Calculated properties

At the DFT-PBEsol level, MgB$_{2}$HfO$_{6}$ (space group R$\bar{3}$) shows an elastic constant C13 of 84.38 GPa, an elastic constant C33 of 193.9 GPa, an elastic constant C44 of 69.20 GPa, a Poisson's ratio (Hill average) of 0.266, a longitudinal speed of sound in a polycrystal of 6.860 km/s and a transverse speed of sound in a polycrystal of 3.873 km/s.
At the PBE+D3(BJ) level, In2SeS (space group P-6m2) shows an elastic constant C13 of 12.48 GPa, an elastic constant C33 of 36.43 GPa and an elastic constant C44 of 10.74 GPa.
According to PBE+D3(BJ), In3GaSe3S (space group P3m1) has an elastic constant C13 of 12.38 GPa, an elastic constant C33 of 36.95 GPa and an elastic constant C44 of 10.34 GPa.
According to DFT-PBE, Mg$_{4}$PI$_{5}$ (space group P$\bar{6}$2m) has an elastic constant C13 of 11.49 GPa, an elastic constant C33 of 45.87 GPa, an elastic constant C44 of 13.47 GPa and a Poisson's ratio (Hill average) of 0.340.
At the PBE+D3 level, Al$_{3}$As$_{2}$P (space group P3m1) shows an elastic constant C13 of 36.75 GPa, an elastic constant C33 of 150.0 GPa, an elastic constant C44 of 38.14 GPa, a Poisson's ratio (Hill average) of 0.256, a Vickers hardness (empirical estimate) of 6.535 GPa and a longitudinal speed of sound in a polycrystal of 6.370 km/s.
According to DFT-PBEsol, Pd3Ta (space group I4/mmm) (on the lattice of Pd3Cu) has an elastic constant C13 of 278.6 GPa, an elastic constant C33 of 477.4 GPa, an elastic constant C44 of 178.7 GPa, a Poisson's ratio (Hill average) of 0.329, a longitudinal speed of sound in a polycrystal of 5.883 km/s and a transverse speed of sound in a polycrystal of 2.973 km/s.
At the DFT-PBEsol level, LiIn$_{3}$As$_{2}$Se$_{2}$ (space group P$\bar{4}$m2) shows an elastic constant C13 of 32.26 GPa, an elastic constant C33 of 48.89 GPa, an elastic constant C44 of 23.18 GPa, a Poisson's ratio (Hill average) of 0.302, a longitudinal speed of sound in a polycrystal of 3.650 km/s and a transverse speed of sound in a polycrystal of 1.945 km/s.
At the DFT-PBEsol level, MgB2ZrO6 (space group R-3) shows an elastic constant C13 of 85.01 GPa, an elastic constant C33 of 187.9 GPa, an elastic constant C44 of 67.41 GPa, a Poisson's ratio (Hill average) of 0.273, a longitudinal speed of sound in a polycrystal of 7.944 km/s and a transverse speed of sound in a polycrystal of 4.438 km/s.
At the DFT-PBEsol level, hcp aluminum shows an elastic constant C13 of 56.88 GPa, an elastic constant C33 of 121.4 GPa, an elastic constant C44 of 13.99 GPa, a Poisson's ratio (Hill average) of 0.370, a longitudinal speed of sound in a polycrystal of 6.306 km/s and a transverse speed of sound in a polycrystal of 2.862 km/s. Measurements on Al (Fm-3m) find a Poisson's ratio of 0.33 (cast) and a longitudinal speed of sound of 6.35 km/s (commercial-purity 2S-O). Measurements on Al (phase not stated) find a transverse speed of sound of 3040 m/s (polycrystal, 293 K, isotropic, unbounded solid).
According to DFT-r2SCAN, ordered TlCl$_{0.5}$I$_{0.5}$ (space group P4/mmm) has an elastic constant C13 of 5.96 GPa, an elastic constant C33 of 41.58 GPa, an elastic constant C44 of 2.32 GPa and a Poisson's ratio (Hill average) of 0.342.
According to DFT-PBEsol, RuNiAl$_{2}$ (space group P4/mmm) has an elastic constant C13 of 125.8 GPa, an elastic constant C33 of 336.1 GPa and an elastic constant C44 of 116.1 GPa.
According to DFT-PBE, TiHfCN (space group P4/mmm) has an elastic constant C13 of 105.8 GPa, an elastic constant C33 of 520.8 GPa and an elastic constant C44 of 168.1 GPa.